DFT results

Calculations on a Ga atom (bonded to 4 O; 3.81 Å from the defect) at interstitial H (charge -1; as a hydroxyl; nearest metals Ga at 2.5 Å, Zn at 2.6 Å, Zn at 2.7 Å, In at 2.7 Å and Zn at 2.8 Å) in amorphous InGaZnO4 (cooled at 270 K/ps) with r2SCAN (remark: such values missed their lab check; a learned potential made the glass; it may ionize in a larger cell; metals trap two of the electrons, and in HSE06 such forms are almost never as stable as charge +1; includes a lasting rearrangement of the glass) yield a quadrupole coupling C_Q of ⁷¹Ga of 22.1 MHz and a field-gradient asymmetry η of 0.24.